First-principles data

amorphous InGaZnO_x (In/Ga/Zn molar ratio 1/2/1), O atom (bonded to 2 Ga and 1 Zn; 3.17 Å from the defect) at interstitial H (charge +1; as a hydroxyl; nearest metals In at 2.5 Å, Ga at 2.5 Å, In at 2.6 Å, Ga at 3.0 Å and Ga at 3.0 Å) by DFT (r2SCAN) (remark: not checked against measurements; a learned potential made the glass; includes a lasting rearrangement of the glass; without the cell's charged background, about 0.2 eV higher per unit of positive charge; with the core hole its sign may differ) → ΔEB(O 1s, initial state) with respect to the pristine-film O average 0.34 eV, initial-state O 1s core-level shift (CLS) from the same atom's binding energy in the pristine structure 0.19 eV
beta-trisilicon tetranitride [#176], nitrogen on the silicon site, charge 0, C1 symmetry, local vibrational mode: the highest of 3 found about its light atoms, mostly of atoms other than the defect's N, in a phonon gap by DFT (r2SCAN) (remark: its lab check passed, but had no case like this; further local modes may be missing) → harmonic wavenumber ν̃ 830 cm-1
a parallel bilayer of InSe in AbbA BccB stacking, sites lettered from the bottom, anions in capitals, doped by two symmetric gates, carriers at 300 K, atoms held fixed by rev-vdW-DF2 (remark: not checked against measurements) → fraction of carriers in layer 1 from the bottom at an electron density of 0.3×10¹³ cm⁻² 0.48, fraction of carriers in layer 2 from the bottom at an electron density of 0.3×10¹³ cm⁻² 0.52, fraction of carriers in layer 1 from the bottom at an electron density of 1×10¹³ cm⁻² 0.49, fraction of carriers in layer 2 from the bottom at an electron density of 1×10¹³ cm⁻² 0.51, fraction of carriers in layer 1 from the bottom at an electron density of 3×10¹³ cm⁻² 0.49, fraction of carriers in layer 2 from the bottom at an electron density of 3×10¹³ cm⁻² 0.51
lone Mo adatom on a single pseudomorphic Mo layer supported on Ru(0001) by transition-state theory on r²SCAN+rVV10 (remark: not checked against measurements; the added element's arrangement is assumed) → hop frequency per pathway in the easiest direction at 25 °C 1.8e+07 s⁻¹, hop frequency per pathway in the easiest direction at 100 °C 2e+08 s⁻¹, hop frequency per pathway in the easiest direction at 250 °C 3e+09 s⁻¹, hop frequency per pathway in the easiest direction at 400 °C 1.4e+10 s⁻¹
pristine MgO (100) facet, C atom (bonded to H, 2 C and Zr; one of 5 alike) of intact adsorbed ZrCp(NMe2)3, surface coverage 0.71 nm⁻² by r²SCAN+rVV10 (remark: a bond of the surface opens) → d_C-H 1.08 angstrom, r(C-C) 1.40 angstrom, d_C-Zr 2.75 angstrom, height h above the top non-H atom of the adsorbate-free slab 5.2 angstrom
beta-moly disilicide, substitutional carbon on the silicon site, at the chemical-potential limit giving the lowest formation energy, Δμ(C) = -0.1 eV, Δμ(Si) = -0.49 eV (elemental references) by r²SCAN with HSE06 band edges (remark: an unsure finite-size correction; not checked against measurements) → E_form at the VBM (q = -2) 4.17 eV, E_form at the VBM (q = -4) 4.97 eV
Pt(110)-(1×2), with missing rows by DFT (PBEsol) → workfunction 5.49 eV
m-ZrO₂ (space group P21/c) with substitutional Al at 6.25% and Ce at 3.12% of cation sites plus charge-compensating vacancies at 1.56% of O sites, stress-free, Zr₂₉Al₂CeO₆₃ SQS supercell, one configuration by HSE06 on r²SCAN+rVV10 geometries (remark: not checked against measurements) → energy relative to the polar orthorhombic Pca2_1 phase -52.9 meV per formula unit
wurtzite AlN containing 25 at.% erbium relative to total cations, stress-free, Al₃₆Er₁₂N₄₈ SQS supercell, one configuration by DFT (PBEsol) → static dielectric constant perpendicular to c at fixed strain 9.92, c-axis static dielectric constant, strain-clamped 12.68
bare Si0.5Ge0.5(100), with buckled dimers (p(2×2)) versus amorphous SiO2 with 4.1 OH per nm², initial uptake of SiH4 with no inhibitor, precursor partial pressure 10 Pa by transition-state theory on r²SCAN+rVV10 (no better than guessing on published processes) (remark: this method missed its lab check on sticking probabilities; first steps on ideal surfaces, not a film's selectivity; one patch of a glass that a learned potential made; the limits are for a further step that takes 1 s or no time; the slab has a lower form; this approach missed its lab check on selectivity) → lower bound on log₁₀ of the uptake rate on bare SiGe relative to that on SiO₂ (T = 600 °C) 5.3, upper limit of log10(uptake rate on bare SiGe / uptake rate on SiO₂) at 600 °C 7.0
Ge at the fcc Cu Σ9 (221)[1-10] symmetric tilt GB, Cu substitutional site, 2.2 Å off the boundary plane, 1 solute/0.77 nm² by DFT (r2SCAN) (remark: this method missed its lab check) → E_seg vs. substitutional solute in bulk Cu (E_seg < 0: segregation favored) -0.11 eV
Σ3 (22-1)/(001)[1-10] asymmetric tilt boundary in a diamond-cubic Ge bicrystal by hybrid DFT (HSE06) (remark: not checked against measurements; may not be converged) → work of separation 1.76 J m⁻²
SF₄ adsorbed on the amorphous SiO₂ surface carrying 4.1 OH per square nanometre, non-dissociative adsorption, θ = 0.69 nm⁻² by r²SCAN+rVV10 (remark: one small patch, and a learned potential made the glass; the surface is metastable, as it has a lower form) → substrate deformation energy E_def,sub 0.04 eV, adsorbate deformation energy 0.06 eV, adsorbate-surface interaction energy relative to the deformed fragments -0.74 eV, adsorption energy contribution from nonlocal vdW correlation -0.25 eV, change in vibrational zero-point energy (ZPE) due to adsorption 0.02 eV, maximum adsorbate vibrational wavenumber (harmonic approximation) 861 cm-1
the reaction CH2CHCHCH2O* → CH2CHCHCH2* + O* on Rh(111) by harmonic transition-state theory on RPBE//rev-vdW-DF2 → log10 kf(200 °C) in s⁻¹ 6.4, log10 kf(300 °C) in s⁻¹ 7.7, log10 kf(400 °C) in s⁻¹ 8.6, log10 of the site-normalized backward rate constant in s⁻¹ at unit coverages, 300 °C 1.7
isolated neutral Sn–La diatomic system, lowest state found, impact parameter b = 0, vs. Ecm by scalar-relativistic CCSD(T) (remark: not checked against measurements) → distance of closest approach r0 at E = 1 eV 2.226 angstrom, distance of closest approach r0 at E = 100 eV 1.292 angstrom, distance of closest approach r0 at E = 300 eV 1.010 angstrom, distance of closest approach r0 at E = 1000 eV 0.742 angstrom, distance of closest approach r0 at E = 3000 eV 0.534 angstrom
otherwise H-terminated Si(110), reaction SiH2Cl2(g) → SiH2Cl* + Cl* (dissociative adsorption; SiH2Cl goes to the Ge atom and Cl to the Si atom) at two bonded surface atoms (bare Si and bare Ge), 1.25 nm² supercell by transition-state theory on r²SCAN+rVV10 (remark: this method missed its lab check on barriers) → log10 r (r in s⁻¹ per free site), from the gas phase at 1 Torr and 400 °C 1.9, log10 r (r in s⁻¹ per free site), from the gas phase at 1 Torr and 600 °C 1.7, log10 r (r in s⁻¹ per free site), from the gas phase at 1 Torr and 800 °C 1.6, log10 r (r in s⁻¹ per free site), from the gas phase at 1 Torr and 1000 °C 1.6, log10 of the rate constant in s⁻¹ from the adsorbed state at 400 °C 10.4, log10 of the rate constant in s⁻¹ from the adsorbed state at 600 °C 10.7
Si-site Cu at the symmetric tilt grain boundary with (112) boundary plane and [1-10] tilt axis in C11b WSi₂, one solute per 0.82 nm² of boundary area by RPBE (remark: not checked against measurements) → energy change on moving the solute from a substitutional site in bulk WSi₂ to the most stable segregation site -0.37 eV
the gas-phase reaction W(OtBu)6 + NH3 → W(NH2)(OtBu)5 + tBuOH by transition-state theory on ωB97M-V//PBE0-D3(BJ) (remark: not checked against measurements; the barrier from the reactants' complex may be much higher) → base-10 logarithm of the per-molecule reaction rate in s⁻¹ at 200 °C and p(co-reactant) = 100 Pa -20.2, base-10 logarithm of the per-molecule reaction rate in s⁻¹ at 300 °C and p(co-reactant) = 100 Pa -16.5, base-10 logarithm of the per-molecule reaction rate in s⁻¹ at 400 °C and p(co-reactant) = 100 Pa -13.9
wurtzite ZnO with Na on 8.33% of the cation sites and Y on 8.33% of the cation sites, stress-free, one quasi-random Zn40Na4Y4O48 cell, single domain by r²SCAN+rVV10 (remark: this method missed its lab check) → piezoelectric tensor component d33 25.3 pm/V, piezoelectric tensor component d31 -11.7 pm/V, piezoelectric tensor component d15 -17.6 pm/V, d33,f piezo coefficient of a clamped thin film (c-axis direction) 10.13 pm/V
dangling bond on an N atom bonded to two Si, near the Si₃N₄–Si(001) interface, 0.1 Å into the Si from interface 2, total charge 0, reaction: N• + H2 → N-H + H by r²SCAN + harmonic transition-state theory (remark: one path at one site in one model; the released atom ends up bonded, not free; only H's modes are counted, with one too many at the saddle; no tunnelling; not checked against measurements) → forward kinetic isotope effect, kH/kD, at 125 °C 1.2, forward kinetic isotope effect, kH/kD, at 400 °C 1.2
Rh(110)/w-AlN(0001)/Rh(110) capacitor in short circuit, 8 cation layers thick, fcc Rh strained to match the film, abrupt interfaces, single domain, layers numbered along the polarization direction by r²SCAN+rVV10 (remark: not checked against measurements) → average cation charge from Bader analysis in cation layer 1 2.39 e, average cation charge from Bader analysis in cation layer 2 2.40 e, average cation charge from Bader analysis in cation layer 3 2.40 e, average cation charge from Bader analysis in cation layer 4 2.40 e, average cation charge from Bader analysis in cation layer 5 2.40 e, average cation charge from Bader analysis in cation layer 6 2.40 e
the reaction SiCl3OC(CH3)(CHC(CH3)(O))* → SiCl2OC(CH3)(CHC(CH3)(O))* + Cl* on Co/Si-terminated CoSi(100) by r²SCAN+rVV10//rev-vdW-DF2 (remark: the same calculation in rev-vdW-DF2 missed its lab check; the slab's lower magnetic state isn't used) → ETS relative to the gas-phase reactant -1.68 eV
atomic H adsorbed on fluorinated β-Ga2O3(010), with 2.9 terminal F and 8.7 bridging F per nm², coverage of 0.73 nm⁻² by RPBE-D3//r²SCAN+rVV10 (remark: not checked against measurements; a self-trapped state could be lower; the gap nearly closes, so it's sensitive to the cell and method; the surface is metastable, as it has a lower form) → electronic adsorption energy ΔE_ads, exothermic negative -1.93 eV, adsorption energy with respect to 1/2 H₂(g) 0.36 eV
hexagonal lanthanum sesquioxide, hydrogen interstitial defect complexed with the oxygen self-interstitial, charge 0, spin 1/2, about Cs symmetry, nucleus: La with 7 O at 2.29 to 2.96 Å and 1 H at 2.81 Å, 4.1 Å from the atom with the most spin by r²SCAN on HSE06 geometries (remark: this charge is never the stable one; the isotropic part lacks core polarization) → isotropic part of the ¹³⁹La hyperfine tensor 78.8 MHz, anisotropic ¹³⁹La hyperfine coupling constant b (A∥ = a + 2b) 26.0 MHz